DFT results

At the HSE level, orthorhombic SrCaZnAs2 (space group Cmc21, no. 36) shows a cell volume per atom of 25 Å³/atom.
According to r²SCAN, tetragonal ZrTiPd (space group P4/mmm, no. 123) has a cell volume per atom of 18 Å³/atom.
At the GGA-PBEsol level, rhombohedral ordered K2.5Li0.5As (space group R-3m, no. 166) shows a cell volume per atom of 32 Å³/atom.
According to r²SCAN, orthorhombic PdPt3Ge2 (space group Pmc21, no. 26) has a cell volume per atom of 16 Å³/atom.
According to GGA-PBEsol, triclinic Cs2Tl2Te2Se (space group P-1, no. 2) has a cell volume per atom of 42 Å³/atom.
According to GGA-PBEsol, rhombohedral CoRu3GeSi3 (space group R3, no. 146) has a cell volume per atom of 13 Å³/atom.
At the SevenNet-0 (machine-learned potential) level, hexagonal NbNi2 (space group P63/mmc, no. 194) shows a cell volume per atom of 13 Å³/atom.
At the PET-MAD-S 1.6 (machine-learned potential) level, tetragonal NaPoSe2 (space group I41/amd, no. 141) shows a cell volume per atom of 27 Å³/atom.